First-principles data

- Fe13Ga9 [C2/m], neutral Fe vacancy (site 5 of 6), 44-atom cell: r2SCAN average displacement of first-nearest-neighbor atoms away from the defect site -0.064 angstrom, maximum host-atom displacement Δr_max 0.339 angstrom
- hexagonal O1 Sc3 Zn1 [P63/m, #176], neutral V_O, 30 atoms per supercell: r2SCAN density of states within about 0.4 eV of the Fermi energy 0.873 states/eV per atom
- trigonal Mo3 Se7 Te1 V1 [P3m1, #156], Sb_Se (site 4 of 7), site fraction 1/21: r2SCAN density of states within about 0.4 eV of the Fermi energy 0.216 states/eV per atom, spin polarization P close to the Fermi level -12.59 %, cell spin magnetic moment 3.542 μB, largest atomic spin magnetic moment 1.213 μB
- thortveitite-type Ca2As2O7 [C2/m], (110) surface, 11.1 Å film: PBEsol+D3(BJ) (remark: doubtful: the cells may differ in a second way, such as a distortion that only some of them made, so their differences needn't come from the stated change) theoretical Eg 3.80 eV
- cubic Mg1 Pd1 Pt1 Ti1 [F-43m, #216], neutral Pt_Pd, 32-atom host supercell, chemical potentials taken from the elemental phases: PET-OMat-S (machine-learned potential) defect formation enthalpy ΔHf -0.40 eV
- Al2Ga2NPAs2 [C2]: GFN1-xTB (tight binding) average volume per atom 19.4 A^3/atom
- monoclinic As1 Mn3 [P21/m, #11], Al_As, site fraction 1/8: r2SCAN (remark: doubtful: the cells may be in different spin or electronic states, so their differences needn't come from the stated change) density of states within about 0.4 eV of the Fermi energy 0.556 states/eV per atom, spin polarization P close to the Fermi level -3.57 %, cell spin magnetic moment 3.699 μB
- cubic La1 Li1 Pt1 Sn1 [F-43m, #216], Ir_Pt, site fraction 1/8: AM05 (remark: doubtful: it includes the strain energy of another functional's geometry) substitution energy 1.26 eV
- monoclinic Ga2 Ge1 Mg3 O8 [Cm, #8], neutral V_O (site 8 of 8), 28-atom host supercell, chemical potentials taken from the elemental phases: r2SCAN defect formation enthalpy ΔHf 6.28 eV
- tetragonal In3 Mg1 Rh4 [I4/mmm, #139], Tl_In (site 1 of 2), 16.7% Tl doping: MVS density of states within about 0.4 eV of the Fermi energy 0.250 states/eV per atom
- tetragonal Au2 Cs3 I1 [P4/mmm, #123], Zn_Au, 12.5% Zn doping: PBEsol (remark: doubtful) cell spin magnetic moment 0.409 μB, largest atomic spin magnetic moment 0.021 μB
- tetragonal Hg3 S4 Sn1 [I-42m, #121]: r2SCAN formation energy -0.16 eV per atom
- PtCoGe [P3m1], (11-20) surface, 4.0 Å film: BEEF-vdW (remark: doubtful: it includes the strain energy of another functional's geometry) surface energy 1.09 J m-2
- hexagonal Ca1 Pd6 Y1 [P-6m2, #187], neutral Ca_Pd (site 2 of 2), 24 atoms per supercell: rVV10 density of states within about 0.4 eV of the Fermi energy 0.389 states/eV per atom
- rhombohedral N1 Si1 Ti2 [R-3m, #166]: HSE06 density of states within about 0.4 eV of the Fermi energy 0.545 states/eV per atom
- rhombohedral Co1 F6 Pt1 [R-3, #148], Ga_Co, site fraction 1/4: SCAN+rVV10 (remark: doubtful: the moment doesn't fit the electron count, so bands are partly filled on this k-mesh) cell spin magnetic moment 8.982 μB, largest atomic spin magnetic moment 2.739 μB
- cubic Ge1 Pt1 Sn1 [F-43m, #216]: AM05 density of states within about 0.4 eV of the Fermi energy 0.387 states/eV per atom
- BaSrIn4O8 [Pm]: HSE06 formation energy -2.00 eV per atom
- tetragonal In1 Sc2 Zr1 [I4/mmm, #139]: r2SCAN density of states within about 0.2 eV of the Fermi energy 1.327 states/eV per atom, average vF 2.195 10⁵ m/s
- triclinic Br13 Cs6 Li9 S2 [P1, #1], pair in the middle configuration: HSE06 closest separation of the S atom pair 2.129 angstrom
- CoPt5Ni6 [Immm], (001) surface, 11.2 Å film: PBEsol density of states within about 0.2 eV of the Fermi energy 1.409 states/eV per atom, spin polarization P close to the Fermi level -55.75 %, largest atomic spin magnetic moment 1.948 μB
- triclinic H1 K1 Sn1 [P-1, #2], As_Sn, site fraction 1/12: r2SCAN+D3(BJ) substitution energy 0.30 eV
- B2 PdIn, Fe_Pd, site fraction 1/16: r2SCAN (remark: doubtful) cell spin magnetic moment 2.241 μB
- Ge4 Pd2 Sr3, thin (110)-oriented layer, ca. 8 Å thick, in the ordered crystal's own setting: PBEsol theoretical Eg 0.00 eV